Computed values

Ag2NiMnO4 [P2/m, monoclinic] was studied in r2SCAN+U, where its Mn quadrupolar coupling magnitude equals 39.0 MHz and its max. NQR freq. (Mn) equals 10.8 MHz. Within r2SCAN, LiB [P63/mmc] is found to have a B quadrupolar coupling magnitude of 2.54 MHz and a max. NQR freq. (B) of 1.27 MHz. La2RuZn2 [C2/m, monoclinic] was studied in r2SCAN, where its volume-normalized absorption cross section of a small nanosphere in water (400–700 nm) equals 15 μm²/μm³ and its volume-normalized absorption cross section of a small nanosphere in water (700–1350 nm) equals 4.7 μm²/μm³. Within r2SCAN+rVV10 shifted to the HSE06 gap, FrIBr6 [C2/m, monoclinic] is found to have a calculated absorption threshold measured from the band-gap energy of 0.03 eV, an E_onset (direct absorption, α = 10/μm) of 2.01 eV and a theoretical maximum power conversion efficiency of a 0.5 μm thick solar cell from direct absorption of 25.0 %. Sc3IrO [R-3c] was studied in r2SCAN, where its imaginary dielectric function ε2 (interband only) at 3 eV equals 10 and its imaginary dielectric function ε2 (interband only) at 5 eV equals 8.8. Sr2HfZrO6 [Fm-3m] was studied in HSE06, where its calculated minimum vertical gap between the valence and conduction bands equals 5.09 eV, its calculated SOC-corrected band gap equals 5.04 eV and its calculated direct gap Eg,dir with spin-orbit coupling included equals 5.04 eV. BaCu2Ge3O9·H2O [Cmcm, orthorhombic] was studied in r2SCAN, where its density-of-states mass of conduction electrons equals 4.3 m₀, its Nc at 300 K equals 2.2e+20 per cm³, its energy offset of the next same-spin conduction band equals 0.00 eV, its energy of the opposite-spin conduction band minimum above the CBM equals 0.84 eV, its hole effective mass mh* equals 2.6 m₀ and its valence-band density-of-states effective mass equals 6.2 m₀. Within r2SCAN shifted to the HSE06 gap, SrBi2PtO6 [R3, rhombohedral] is found to have a calculated absorption threshold measured from the band-gap energy of 0.07 eV, an E_onset (direct absorption, α = 10/μm) of 3.20 eV, an α_dir(589 nm) of 0.00 per μm and a theoretical maximum power conversion efficiency of a 0.5 μm thick solar cell from direct absorption of 8.9 %. Na3Pb2NbS6 [C2/m] was studied in r2SCAN, where its Bader partial charge averaged over Na sites equals 0.87 e, its Bader partial charge averaged over Pb sites equals 1.09 e, its Bader partial charge averaged over Nb sites equals 2.08 e and its Bader partial charge averaged over S sites equals -1.14 e. Within r2SCAN, BaZnGa2Si [Imm2] is found to have an unscreened intraband plasma energy of 3.66 eV, a minimum unscreened plasma energy over polarizations of 2.83 eV, a lowest bulk plasmon energy of 12.39 eV, a total solar absorptance of an opaque surface of 43 %, a luminous transmittance of a 10 nm thick film of 17 % and a width of the hyperbolic frequency range of 0.16 eV. Y2ZrO5 [Pnma, orthorhombic] was studied in r2SCAN, where its conduction-band effective mass along b equals 0.64 m₀, its conduction-band effective mass along a equals 0.85 m₀ and its effective electron mass in the c direction equals 0.97 m₀. TiTa2Ge2 [P4/mbm, tetragonal] was studied in r2SCAN, where its Ti 3d PDOS at EF (states/eV/Ti atom) equals 0.56, its Ta 5d PDOS at EF (states/eV/Ta atom) equals 0.30, its Ge 4s PDOS at EF (states/eV/Ge atom) equals 0.004 and its Ge 4p PDOS at EF (states/eV/Ge atom) equals 0.042. Within r2SCAN+rVV10 shifted to the HSE06 gap, diantimony triselenide (Sb2Se3) [R-3c, rhombohedral] is found to have a calculated absorption threshold measured from the band-gap energy of 0.32 eV, an E_onset (direct absorption, α = 10/μm) of 1.36 eV, an α_dir(589 nm) of 51 per μm and a theoretical maximum power conversion efficiency of a 0.5 μm thick solar cell from direct absorption of 5.8 %. Hf6MnAu2 [Pmc21, orthorhombic] was studied in r2SCAN, where its total DOS at the Fermi energy calculated with SOC equals 0.83 per eV per atom. Within r2SCAN+U, xanthiosite (trinickel bis(arsenate)) [P21/c, monoclinic] is found to have a C46 of -3.2 GPa. FrK2VO4 [I-42m, tetragonal] was studied in r2SCAN+U, where its density-of-states mass of conduction electrons equals 2.9 m₀, its Nc at 300 K equals 1.3e+20 per cm³, its energy difference between the first and second conduction bands equals 0.03 eV, its hole effective mass mh* equals 4.3 m₀, its valence-band density-of-states effective mass equals 6.7 m₀ and its Nv at 300 K equals 4.4e+20 per cm³. Sr2AlOsO6 [Fm-3m, cubic] was studied in r2SCAN, where its Os spin moment magnitude (with SOC) equals 1.24 μ_B. Ba2MgSnS5 [Cmc21] was studied in r2SCAN+rVV10, where its magnesium electric field gradient (Vzz) equals 1.22 ×10²¹ V/m², its ηQ(Mg) equals 0.15, its Mg quadrupolar coupling magnitude equals 5.87 MHz, its max. NQR freq. (Mg) equals 1.75 MHz, its tin electric field gradient (Vzz) equals -6.52 ×10²¹ V/m² and its ηQ(Sn) equals 0.81. EuBi2O4Cl [P4/mmm, tetragonal] was studied in r2SCAN shifted to the HSE06 gap, where its calculated absorption threshold measured from the band-gap energy equals 0.91 eV, its E_onset (direct absorption, α = 10/μm) equals 3.51 eV, its α_dir(589 nm) equals 0.00 per μm and its theoretical maximum power conversion efficiency of a 0.5 μm thick solar cell from direct absorption equals 4.6 %. C12H11Br2HgN3O2 [P-1] was studied in HSE06, where its calculated Eg equals 2.73 eV. MoRu3 [Pmmn, orthorhombic] was studied in r2SCAN, where its molybdenum electric field gradient (Vzz) equals -2.37 ×10²¹ V/m², its ηQ(Mo) equals 0.81, its Mo quadrupolar coupling magnitude equals 1.26 MHz and its max. NQR freq. (Mo) equals 0.345 MHz. Na2MgSi [P63/mmc, hexagonal] was studied in r2SCAN, where its bulk elastic modulus equals 31 GPa. Within r2SCAN, weberite-type Sm3TaO7 [Cmcm, orthorhombic] is found to have an elastic shear modulus of 91.6 GPa, an elastic modulus (E) of 233 GPa, a Poisson's ratio (μ) of 0.27, a volumetric mass density of 8.03 g/cc, an inverse volume compressibility of 168 GPa and an elastic anisotropy (universal index) of 0.07. NaHoCl4 [P2/c, monoclinic] was studied in r2SCAN+rVV10, where its density-of-states mass of conduction electrons equals 2.7 m₀, its Nc at 300 K equals 1.1e+20 per cm³, its energy difference between the first and second conduction bands equals 0.00 eV, its hole effective mass mh* equals 5.1 m₀, its valence-band density-of-states effective mass equals 8.2 m₀ and its Nv at 300 K equals 5.9e+20 per cm³.